{"formula": "Pca2_1 HfO2 (111) slab in vacuum (8 cation layers)", "case": "polar direction c, 45 Å² surface cell with 1 H⁺ attached to the negative face and 1 OH⁻ to the positive face", "xc": "one-shot HSE06 on r²SCAN+rVV10 orbitals and geometries", "remark": "not checked against measurements; sensitive to the arrangement of H; the k-mesh can miss a band edge", "ionization potential (IP) on the positive-polarization side [eV]": 7.29, "IP (P⁻ surface) [eV]": 6.59, "P+ surface electron affinity [eV]": 1.77, "electron affinity of the negative polar surface [eV]": 1.07, "calculated bandgap energy (counting any surface states) [eV]": 5.52}
{"formula": "Pca2_1 Hf0.5Zr0.5O2 (101) slab in vacuum (8 cation layers)", "case": "polarization along the c axis, alternating Hf/Zr layers, coverage of 3 H2O per 37 Å² on each surface", "xc": "r²SCAN+rVV10", "remark": "not checked against measurements; it may have no barrier to the lower form; only metastable", "effective co-ordination number of cation layer 1, counting inwards from the face with positive bound polarisation charge": 6.6, "effective co-ordination number of cation layer 2, counting inwards from the face with positive bound polarisation charge": 6.6, "effective co-ordination number of cation layer 3, counting inwards from the face with positive bound polarisation charge": 6.7, "effective co-ordination number of cation layer 4, counting inwards from the face with positive bound polarisation charge": 6.5, "effective co-ordination number of cation layer 5, counting inwards from the face with positive bound polarisation charge": 6.6, "effective co-ordination number of cation layer 6, counting inwards from the face with positive bound polarisation charge": 6.5}
{"formula": "a-HfO2/a-InGaZnO4 interface with a nearby oxygen vacancy", "case": "2.6 Å into the amorphous InGaZnO4 from interface 2, total charge +1, reaction: H in the O vacancy → the vacancy + H on a nearby anion", "xc": "HISS + transition-state theory with a kT/h prefactor", "remark": "one path at one site in one model; not checked against measurements", "common logarithm of the forward rate coefficient in s⁻¹, with zero-point correction, at 125 °C": -11.0, "common logarithm of the forward rate coefficient in s⁻¹, with zero-point correction, at 400 °C": -1.0, "log10(k_rev/s⁻¹) with zero-point energy correction at 125 °C": -5.6, "log10(k_rev/s⁻¹) with zero-point energy correction at 400 °C": 2.2}
{"formula": "reaction Ni(tmeda)* → Ni(CH3N(CH2)CH2CH2N(CH3)CH3)* + H* on Ni/Si-terminated NiSi(111)", "case": "tmeda: tetramethylethylenediamine", "xc": "optB88-vdW//rev-vdW-DF2", "remark": "this method puts whole depositions too far uphill", "reaction energy with each species adsorbed separately [eV]": -0.36}
{"formula": "aqueous C6H6NO6³⁻", "case": "singlet; ligand, in any protonation state: nitrilotriacetate", "xc": "ωB97M-V/SMD//B3LYP-D4 with no outer waters", "q_IAO(most negative donor atom) [e]": -0.80}
{"formula": "O interstitial in amorphous Ga-Zn-O (Ga:Zn = 1:2)", "case": "local structure when q = 0: peroxide unit, one O bound to Ga/Zn at 1.89/1.98 Å, the other to Zn/Zn at 1.96/1.98 Å", "xc": "HISS", "remark": "a learned potential made the glass; not checked against measurements, and a related check on crystals missed; a single hole may be bound too weakly; one site in one model", "effective electron correlation energy (U) [eV]": -0.38}
{"formula": "the reaction CH2N* → CH2* + N* on Al-terminated Al3Ta(110)", "xc": "rev-vdW-DF2", "dTS(C-N), breaking bond [Å]": 2.00, "magnitude of the TS imaginary frequency with the slab atoms held fixed [1/cm]": 519, "net adsorbate charge at the transition state from Bader analysis [e]": -2.73, "ZPE correction to the forward barrier [eV]": -0.11}
{"formula": "hydroxylated monoclinic ZrO2(-111) with 4.5 bridging OH/nm²", "case": "reaction OH* + MeSO3H → O3SMe* + H2O (surface group's replacement), 1.33 nm² surface cell", "xc": "r²SCAN+rVV10", "remark": "not checked against measurements", "adsorption energy of the reactant before it reacts (negative values mean binding) [eV]": -1.29}
{"formula": "interstitial H near the SiO2/Si0.5Ge0.5(001) interface, with the Si0.5Ge0.5 strained to Si", "case": "d = 5.6 Å from interface 1 into a-SiO2, bonding: 1 O (q = +1), 1 Si (q = -1)", "xc": "HSE", "remark": "one site in one model; one charge is only metastable; this method missed its lab check; includes rebonding", "configuration-coordinate difference ΔQ between the +1 and 0 charge states [amu^½ Å]": 4.8}
{"formula": "F-atom loss on electron ionization of gaseous IrF3 (products: IrF2⁺ + F + 2 e⁻)", "xc": "PBE0-D3(BJ)//ωB97X-D3(BJ)", "remark": "not checked against measurements", "thermodynamic threshold energy at 0 K [eV]": 13.53}
{"formula": "O vacancy with added S near the amorphous SiO2/amorphous InGaZnO4 interface (model 2)", "case": "d_int = 3.2 Å (in a-InGaZnO4, from interface #1)", "xc": "HSE", "remark": "one site in one model; not checked against measurements", "binding energy Eb referenced to an isolated S atom, positive for a bound state, with the defect charge unchanged at 0 [eV]": 4.83, "E_bind of S (isolated-atom reference, positive = stable against loss of the atom), EF at the amorphous InGaZnO4 CBM [eV]": 4.83}
{"formula": "C3F3⁻(g) → CFCCF⁻(g) + F(g)", "case": "parent molecule: trifluoropropargyl radical", "xc": "ωB97M-V//ωB97X-D3(BJ)", "remark": "not checked against measurements", "dissociation energy at 0 K [eV]": 5.15}